Calculated properties

SrCaZn₂As₃ (C2/m), Hᵢ by the study of a defect (r²SCAN, against HSE06's band edges) => defect formation energy (DFE) with EF at the center of the band gap, under defect-favoring growth conditions 1.18 eV
Bi₂(SeO₃)₃ (bismuth selenite) (P2₁/c), Mg_Bi by the study of a defect (r²SCAN, against HSE06's band edges) => defect formation energy (DFE) with EF at the center of the band gap, under defect-favoring growth conditions 0.62 eV
Cu2CdSnSe2S2 (C2), interstitial Na by the study of a defect (r²SCAN, against HSE06's band edges) => defect formation energy (DFE) with EF at the center of the band gap, under defect-favoring growth conditions 1.30 eV, formation energy of the interstitial with the Fermi level at midgap, referenced to the pure element -0.47 eV
zinc-blende ZnSe, Cᵢ by the study of a defect (r²SCAN, against HSE06's band edges) => defect formation energy (DFE) with EF at the center of the band gap, under defect-favoring growth conditions 5.63 eV, formation energy of the interstitial with the Fermi level at midgap, referenced to the pure element 5.63 eV
Ge₄TeSe₃ (Pmn2₁), Si_Se by the study of a defect (r²SCAN+rVV10, against HSE06's band edges) => defect formation energy (DFE) with EF at the center of the band gap, under defect-favoring growth conditions 1.57 eV, ΔHf of the defect at EF = E_VBM + Eg/2 on its energetically preferred site, in its most favorable growth limit 1.57 eV
LaY₃O₆ (Ia3̄), Cᵢ by the study of a defect (r²SCAN, against HSE06's band edges, with one trapped carrier's self-interaction removed) => defect formation energy (DFE) with EF at the center of the band gap, under defect-favoring growth conditions 4.13 eV, formation energy of the interstitial with the Fermi level at midgap, referenced to the pure element 4.13 eV
AgCuHgSnSe₄ (I4̄), Mgᵢ by the study of a defect (r²SCAN, against HSE06's band edges) => defect formation energy (DFE) with EF at the center of the band gap, under defect-favoring growth conditions 0.77 eV, formation energy of the interstitial with the Fermi level at midgap, referenced to the pure element -1.72 eV
Cu₂CdGeSeS₃ (Cm), Pdᵢ by the study of a defect (r²SCAN, against HSE06's band edges) => defect formation energy (DFE) with EF at the center of the band gap, under defect-favoring growth conditions 2.08 eV, formation energy of the interstitial with the Fermi level at midgap, referenced to the pure element 1.22 eV
InGeSe₃ (P3̄1m), Cᵢ by the study of a defect (r²SCAN+rVV10, against HSE06's band edges) => defect formation energy (DFE) with EF at the center of the band gap, under defect-favoring growth conditions 3.71 eV, formation energy of the interstitial with the Fermi level at midgap, referenced to the pure element 3.71 eV
Ga₇BN₈ (Cm), vanadium atom occupying a gallium lattice site by the study of a defect (r²SCAN, against HSE06's band edges) => defect formation energy (DFE) with EF at the center of the band gap, under defect-favoring growth conditions 1.09 eV
CdZnSi₂P₄ (I4̄), vanadium atom occupying a silicon lattice site by the study of a defect (r²SCAN, against HSE06's band edges) => defect formation energy (DFE) with EF at the center of the band gap, under defect-favoring growth conditions 1.45 eV, ΔHf of the defect at EF = E_VBM + Eg/2 on its energetically preferred site, in its most favorable growth limit 1.45 eV
M'-YTaO4 (P2/c), Sr on Y's site by the study of a defect (r²SCAN, against HSE06's band edges, with one trapped carrier's self-interaction removed) => defect formation energy (DFE) with EF at the center of the band gap, under defect-favoring growth conditions 0.43 eV
Cd₂GeAs₄ (Pnma), Fᵢ by the study of a defect (r²SCAN, against HSE06's band edges) => defect formation energy (DFE) with EF at the center of the band gap, under defect-favoring growth conditions 0.82 eV, formation energy of the interstitial with the Fermi level at midgap, referenced to the pure element -2.72 eV
ZnAlAsSe (R3m), Sb on Se's site by the study of a defect (r²SCAN, against HSE06's band edges) => defect formation energy (DFE) with EF at the center of the band gap, under defect-favoring growth conditions 0.68 eV
La₃GaO₆ (Cmc2₁), Cuᵢ by the study of a defect (r²SCAN, against HSE06's band edges) => defect formation energy (DFE) with EF at the center of the band gap, under defect-favoring growth conditions 2.16 eV, mid-gap formation enthalpy ΔHf of the Cu interstitial (Δμ_Cu = 0 relative to the element) 2.16 eV
ZnMo₂O₇ (P2₁), Cu_Zn by the study of a defect (r²SCAN, against HSE06's band edges) => defect formation energy (DFE) with EF at the center of the band gap, under defect-favoring growth conditions -0.02 eV
Be2Si2AsP3 (C2), Cu on Si's site by the study of a defect (r²SCAN, against HSE06's band edges) => defect formation energy (DFE) with EF at the center of the band gap, under defect-favoring growth conditions 1.99 eV, ΔHf of the defect at EF = E_VBM + Eg/2 on its energetically preferred site, in its most favorable growth limit 1.99 eV
AgCuHgSiSe₄ (I4̄), Sb_Se by the study of a defect (r²SCAN, against HSE06's band edges) => defect formation energy (DFE) with EF at the center of the band gap, under defect-favoring growth conditions 0.91 eV
Sr₅Ga₆O₁₄ (P2₁/c), Zr_Sr by the study of a defect (r²SCAN, against HSE06's band edges) => defect formation energy (DFE) with EF at the center of the band gap, under defect-favoring growth conditions 0.69 eV
MgSnAsP (I2₁2₁2₁), Cᵢ by the study of a defect (r²SCAN+rVV10, against HSE06's band edges) => defect formation energy (DFE) with EF at the center of the band gap, under defect-favoring growth conditions 3.73 eV, formation energy of the interstitial with the Fermi level at midgap, referenced to the pure element 3.73 eV
Bi12GeO20 (I23), interstitial Na by the study of a defect (r²SCAN, against HSE06's band edges, with one trapped carrier's self-interaction removed) => defect formation energy (DFE) with EF at the center of the band gap, under defect-favoring growth conditions 1.04 eV, formation energy of the interstitial with the Fermi level at midgap, referenced to the pure element -0.57 eV
Ag₂CdSiSe₂S₂ (C2), As_Se by the study of a defect (r²SCAN, against HSE06's band edges) => defect formation energy (DFE) with EF at the center of the band gap, under defect-favoring growth conditions 1.07 eV
Cu2Al2TeS3 (C2), interstitial H by the study of a defect (r²SCAN, against HSE06's band edges) => defect formation energy (DFE) with EF at the center of the band gap, under defect-favoring growth conditions 1.74 eV
HgGa4P4Se (R3m), Cu on Hg's site by the study of a defect (r²SCAN, against HSE06's band edges) => defect formation energy (DFE) with EF at the center of the band gap, under defect-favoring growth conditions 0.43 eV
MgCd₄Se₅ (I4̄), Hᵢ by the study of a defect (r²SCAN+rVV10, against HSE06's band edges) => defect formation energy (DFE) with EF at the center of the band gap, under defect-favoring growth conditions 1.48 eV
Cd₂OS (I4̄2d), Vac_Cd by the study of a defect (r²SCAN, against HSE06's band edges) => defect formation energy (DFE) with EF at the center of the band gap, under defect-favoring growth conditions 1.96 eV
Sr4Sn4O11 (P1), interstitial Na by the study of a defect (r²SCAN, against HSE06's band edges) => defect formation energy (DFE) with EF at the center of the band gap, under defect-favoring growth conditions 2.91 eV, formation energy of the interstitial with the Fermi level at midgap, referenced to the pure element 1.87 eV
Sr₅Sb₂O₂ (Ima2), Ge_Sb by the study of a defect (r²SCAN+rVV10, against HSE06's band edges, with one trapped carrier's self-interaction removed) => defect formation energy (DFE) with EF at the center of the band gap, under defect-favoring growth conditions 0.33 eV, ΔHf of the defect at EF = E_VBM + Eg/2 on its energetically preferred site, in its most favorable growth limit 0.33 eV
orthorhombic Y2Mo3O12 (Pbcn), P on Mo's site by the study of a defect (r²SCAN, against HSE06's band edges) => defect formation energy (DFE) with EF at the center of the band gap, under defect-favoring growth conditions 1.80 eV
zinc-blende aluminium phosphide, Naᵢ by the study of a defect (r²SCAN, against HSE06's band edges) => defect formation energy (DFE) with EF at the center of the band gap, under defect-favoring growth conditions 1.24 eV, formation energy of the interstitial with the Fermi level at midgap, referenced to the pure element 0.92 eV
AsS₂ (P2₁), Ge_As by the study of a defect (r²SCAN+rVV10, against HSE06's band edges) => defect formation energy (DFE) with EF at the center of the band gap, under defect-favoring growth conditions 0.89 eV
α-Y₂TiO₅, Mgᵢ by the study of a defect (r²SCAN, against HSE06's band edges) => defect formation energy (DFE) with EF at the center of the band gap, under defect-favoring growth conditions -0.48 eV, formation energy of the interstitial with the Fermi level at midgap, referenced to the pure element -1.47 eV